First-principles data

Compound; Space group; Functional; Remark; Mixing enthalpy with respect to P4/mmm MgInBr2Cl and P4/mmm MgInI2Cl [meV atom⁻¹]
MgInIBrCl; Pmmm; PBEsol; doubtful: the cell and its end members may not have kept one structure; 2.836
ordered MgInI0.5Br1.5Cl; Fmmm; r2SCAN; doubtful: the cell and its end members may not have kept one structure; 7.420